First-principles data

[optPBE-vdW] Zr3CAs (Cmcm): D(E) averaged from about 0.4 eV below to about 0.4 eV above E_F = 0.448 states/eV per atom
[r2SCAN+SOC] La4Y4Sc (I4/mmm), (001) surface, 7.6 Å film (remark: doubtful: it includes the strain energy of another functional's geometry): surface energy σ = 0.89 J/m2
[HSE] Ba2SnTe3 (P-3m1, No. 164), neutral Te-site vacancy (V_Te) (next to 3 Ba and 3 Sn), periodic cell with 24 atoms: average outward movement of the atoms coordinating the defect site = -0.125 Å, displacement d_max of the most displaced host atom = 0.461 Å
[HSE] A-type promethium(III) oxide, neutral O-site vacancy (V_O) (6-fold site), periodic cell with 30 atoms (remark: 4f levels left out): calculated largest spacing between adjacent energy levels near the Fermi level = 3.262 eV, calculated ε(lowest unoccupied) − ε(highest occupied) = 1.645 eV